Computed values

With r²SCAN, we obtain for NaPdZr<sub>2</sub>F<sub>11</sub> [C2/m, monoclinic] a largest local moment of 1.47 μB, a saturation magnetization of 0.00 T and an energy of the lowest non-ferromagnetic order relative to the ferromagnetic state of -4 meV per magnetic atom.

Calculations on Ti<sub>2</sub>B [I4/mcm, tetragonal] with PBE yield an average volume per atom of 12.7 Å³ per atom.